Computed values

Within r2SCAN, VMo (Pm-3m) is found to have a near-Fermi-level density of states (DOS, window half-width ≈ 0.4 eV) of 0.857 states/eV per atom.